Calculations on Co2C (Pnnm) with r2SCAN yield a middle principal plasma frequency normalised by the highest of 0.87, an integrated solar absorptance A_sol of an optically flat surface of 45 %, a visible light transmission (VLT) at 10 nm film thickness of 23 %, a Q_LSP (−ε′/ε″) at 633 nm of 0.00, a power reflection coefficient at 633 nm of 50 % and an absolute reflectance anisotropy between polarizations at 633 nm of 4 points.
Calculations on Be7SiN6 (C222) with r2SCAN yield a net spin moment of 0.0 Bohr magnetons per atom.
With r2SCAN+rVV10, we obtain for Pd6TeO8 (Fm-3m) a bulk modulus B of 163 GPa.
Calculations on the La13Bi11O24Se12 (100) surface (Amm2) with r2SCAN yield a surface energy of 0.9 J m-2.